Calculated properties

## triclinic BeMgCsF$_{5}$ [P1]
HSE06 results
computed smallest direct gap: 8.248 eV

## ZnTiO3 [Cmc21], +1.5% uniaxial strain along [010]
HSE06 results
computed smallest direct gap: 4.022 eV
measured: unstrained ZnTiO3 (R-3): band gap = 3.06 eV

## CsNa2Sb [R3m]
HSE06 results
computed smallest direct gap: 0.729 eV
hole mass (harmonic mean over directions): 0.496 m_e

## tetragonal GaYN$_{2}$ [I-42d]
HSE06 results
computed smallest direct gap: 3.611 eV